Simulation summary

Task: estimate the PET-OMat-S (machine-learned potential) result for Ni1 Sb1 Sc2 (Amm2, No. 38).
Answer: bulk modulus B 88 GPa

Q: What does PBEsol give for Ag3 Cr1 Se4 (P-43m, No. 215)?
A: The bulk modulus B is 24 GPa.

Task: estimate the MACE-MPA-0 (machine-learned potential) result for Zn3CdSb4P4 (P1).
Answer: bulk modulus B 32 GPa

Q: What does MACE-MPA-0 (machine-learned potential) give for Au1 La1 Si1 (P63/mmc, No. 194)?
A: The bulk modulus B is 67 GPa.

Q: What does PBEsol give for PtIrAl2 (I-4m2)?
A: The bulk modulus B is 216 GPa.

Task: estimate the PBEsol result for Al3 Cd1 Ru2 (P4/mmm, No. 123).
Answer: bulk modulus B 134 GPa

Q: What does HSE06 give for V2MoCo9 (P-3m1)?
A: The bulk modulus B is 292 GPa.

Task: estimate the PET-OMat-S (machine-learned potential) result for Ag5 Pt1 (P-6m2, No. 187).
Answer: bulk modulus B 108 GPa

Q: What does PET-OMAD-S (machine-learned potential) give for Al1 As1 Ga4 Sb4 (R3m, No. 160)?
A: The bulk modulus B is 51 GPa.

Task: estimate the PET-OMAD-S (machine-learned potential) result for Zr2RhZn (Fm-3m).
Answer: bulk modulus B 137 GPa

Q: What does MACE-MPA-0+D3(BJ) (machine-learned potential) give for La2 Na1 O6 Ta1 (R3, No. 146)?
A: The bulk modulus B is 70 GPa.

Task: estimate the PBEsol result for Al2 B2 Ga1 Sb5 (Imm2, No. 44).
Answer: bulk modulus B 67 GPa

Q: What does PET-OMat-S (machine-learned potential) give for V2CN (P-6m2)?
A: The bulk modulus B is 246 GPa.

Task: estimate the SevenNet-0 (machine-learned potential) result for O12 Pb1 Sr4 Zr3 (P-1, No. 2).
Answer: bulk modulus B 137 GPa

Task: estimate the HSEsol result for Cu1 Sb1 Sn1 (P3m1, No. 156).
Answer: bulk modulus B 30 GPa

Task: estimate the PBEsol result for Hf3NbN4 (P-6m2).
Answer: bulk modulus B 292 GPa

Task: estimate the PBEsol result for Ag2 Hg1 Se1 Si1 Te3 (Cm, No. 8).
Answer: bulk modulus B 42 GPa

Task: estimate the PBEsol result for ZrNb2C2 (Immm).
Answer: bulk modulus B 209 GPa

Q: What does HSE06 give for Ba1 Cd1 Sn1 (P63/mmc, No. 194)?
A: The bulk modulus B is 34 GPa.

Task: estimate the MACE-MPA-0 (machine-learned potential) result for Co1 Si1 Tl1 (P21/m, No. 11).
Answer: bulk modulus B 58 GPa

Q: What does rVV10 give for C2 Nb3 Se4 Ta1 (Cm, No. 8)?
A: The bulk modulus B is 67 GPa.

Task: estimate the LDA result for In1 N4 Sc2 Y1 (Cmmm, No. 65).
Answer: bulk modulus B 205 GPa

Q: What does PBEsol give for TaRh2Ni (P4/mmm)?
A: The bulk modulus B is 274 GPa.

Q: What does PBEsol give for Cu2 Se2 Sn1 Te2 Zn1 (Fmm2, No. 42)?
A: The bulk modulus B is 59 GPa.

Q: What does Stillinger-Weber (force field) give for Hg3 S1 Se2 (Cc, No. 9)?
A: The bulk modulus B is 57 GPa.

Task: estimate the PBEsol result for Ag1 Se3 Sr1 Y1 (Cmcm, No. 63).
Answer: bulk modulus B 50 GPa

Q: What does PET-OMat-S (machine-learned potential) give for Co1 Si1 V1 (F-43m, No. 216)?
A: The bulk modulus B is 190 GPa.

Task: estimate the PBEsol result for Ge2 La1 Pt1 Si1 (I4mm, No. 107).
Answer: bulk modulus B 114 GPa

Q: What does PET-OMAD-S (machine-learned potential) give for Nb3 Ta8 Zr1 (C2/m, No. 12)?
A: The bulk modulus B is 157 GPa.

Q: What does rev-vdW-DF2 give for Al1 Ge1 Sb1 Se1 (P3m1, No. 156)?
A: The bulk modulus B is 26 GPa.

Q: What does PBEsol give for TiNbGe2As2 (P4mm)?
A: The bulk modulus B is 139 GPa.

Task: estimate the PBEsol result for Br3 Cl2 In2 Tl3 (Cm, No. 8).
Answer: bulk modulus B 22 GPa